* freestanding anatase (I41/amd) TiO2 (001) slab with 6 cation layers, 2×2 slab, coverage of 1 NH3 per 57 Å² on each face: r2SCAN+rVV10 (remark: not checked against measurements; sensitive to the arrangement of H; the k-mesh can miss a band edge) electron affinity from the bulk CBM, averaged over both surfaces 5.55 eV
* amorphous InGaZnO4 of low density (5.24 g/cm³), O atom (bonded to 1 In, 1 Ga and 1 Zn; 3.53 Å from the defect) at an O vacancy holding two H (charge +2; as one H on metal and a hydroxyl; the missing O was bonded to 2 Ga and 2 Zn; nearest metals Ga at 1.8 Å, Ga at 1.9 Å, Zn at 2.6 Å, Zn at 3.4 Å and Zn at 3.6 Å): HSE06 on r2SCAN geometries (remark: such values missed their lab check; a learned potential made the glass; includes a lasting rearrangement of the glass) ¹⁷O NMR quadrupolar coupling parameter C_Q 4.67 MHz
* amorphous In-Zn mixed oxide with a molar In-to-Zn ratio of 1:1, O atom (bonded to 4 Zn; 3.76 Å from the defect) at interstitial H (charge -1; as a hydroxyl; nearest metals Zn at 2.5 Å, In at 2.6 Å, In at 2.7 Å, Zn at 2.8 Å and In at 2.8 Å): r²SCAN (remark: not checked against measurements; a learned potential made the glass; it may ionize in a larger cell; metals trap two of the electrons, and in HSE06 such forms are almost never as stable as charge +1; includes a lasting rearrangement of the glass; without the cell's charged background, about 0.2 eV higher per unit of positive charge; with the core hole its sign may differ) initial-state contribution to the O 1s binding energy shift from the average over O atoms in the defect-free film 0.18 eV, change in the atom's initial-state O 1s binding energy on introducing the defect -0.06 eV
* B3 AlSb, Al-site Ru, each chemical potential set to the energy per atom of the pure element: HSE06 (remark: a hybrid suits this metal reservoir poorly; not checked against measurements) formation energy with the Fermi level at midgap 2.38 eV, stable charge state q at midgap E_F 0.00 e, formation energy (charge +1, Fermi level at VBM) 1.87 eV, formation energy (charge 0, Fermi level at VBM) 2.38 eV, formation energy (charge -1, Fermi level at VBM) 3.46 eV, formation energy (charge -2, Fermi level at VBM) 4.63 eV